Computed values

Compound & Theory & Remark & Electronic dielectric constant & Static dielectric constant \\
\hline
amorphous 55.8ZnO-21.2Ga₂O₃-23SnO₂ (mol%) & r²SCAN+rVV10 & a learned potential made the glass & 3.99 & 13.9 \\
amorphous 64SiO₂-24ZnO-12TiO₂ (mol%) & r²SCAN+rVV10 & a learned potential made the glass & 2.63 & 6.57 \\
amorphous 41.9Al₂O₃-52.9SiO₂-5.1Y₂O₃ (mol%) & r²SCAN+rVV10 & a learned potential made the glass & 2.64 & 7.26 \\
amorphous Zr83Ba17 oxide & r²SCAN+rVV10 & a learned potential made the glass & 4.31 & 22.5 \\
a-Ge₁₅As₂₇Te₁₅Se₄₃ & r²SCAN+rVV10 & a learned potential made the glass & 8.60 & 12.6 \\
amorphous 77ZnO·23SnO₂ & r²SCAN+rVV10 & a learned potential made the glass & 4.27 & 13.5 \\
a-Zr₀.₄₅Sr₀.₃₃Al₀.₁₇La₀.₀₅O₀.₈₁₃N₀.₄₉₈ & r²SCAN+rVV10 & a learned potential made the glass & 4.58 & 18.2 \\
a-Si₄₂S₅₈ & r²SCAN+rVV10 & a learned potential made the glass & 4.19 & 5.63 \\
amorphous 61GeO₂·39TiO₂ & r²SCAN+rVV10 & a learned potential made the glass & 3.43 & 10.1 \\
a-Ge₄₅Te₁₆Se₃₉ & r²SCAN+rVV10 & a learned potential made the glass & 12.4 & 23.8 \\
a-Al₀.₇Hf₀.₁₈Si₀.₁₂O₀.₆₆N₀.₆₆ & r²SCAN+rVV10 & a learned potential made the glass & 4.04 & 12.7 \\
a-Si₀.₇Zr₀.₂₁B₀.₀₉O₁.₅₂₁N₀.₂₉ & r²SCAN+rVV10 & a learned potential made the glass & 2.94 & 6.98 \\
amorphous 72.4Ta₂O₅·27.6HfO₂ & r²SCAN+rVV10 & a learned potential made the glass & 4.41 & 20.6 \\
a-Al₀.₇₆Zr₀.₂₄O₀.₈₁N₀.₅₄ & r²SCAN+rVV10 & a learned potential made the glass & 4.13 & 13.5 \\
amorphous 87SiO₂·10.2Y₂O₃·2.8B₂O₃ & r²SCAN+rVV10 & a learned potential made the glass & 2.47 & 5.92 \\
amorphous Si60Mg40 oxynitride with 51% N & r²SCAN+rVV10 & a learned potential made the glass & 3.33 & 9.04 \\
amorphous Hf44Ta29Al22Sc5 oxide & r²SCAN+rVV10 & a learned potential made the glass & 4.17 & 17.9 \\
amorphous 61.5SnO₂-18.3Ga₂O₃-20.1WO₃ (mol%) & r²SCAN+rVV10 & a learned potential made the glass & 4.06 & 14.1 \\
amorphous In70Sn18W12 oxide & r²SCAN+rVV10 & a learned potential made the glass & 4.44 & 18.6 \\
a-Hf₀.₅La₀.₃₉Zr₀.₁₁O₁.₄₇₅N₀.₂₂ & r²SCAN+rVV10 & a learned potential made the glass & 4.71 & 23.2 \\
amorphous 90HfO₂·5GeO₂·5TeO₂ & r²SCAN+rVV10 & a learned potential made the glass & 4.46 & 20.1 \\
amorphous 85SiO₂·15SrO & r²SCAN+rVV10 & a learned potential made the glass & 2.33 & 5.51 \\
amorphous Ge18Sn13Sb6Se63 & r²SCAN+rVV10 & a learned potential made the glass & 8.16 & 15.9 \\
amorphous 88.9ZnO·11.1Al₂O₃ & r²SCAN+rVV10 & a learned potential made the glass & 3.79 & 11.2 \\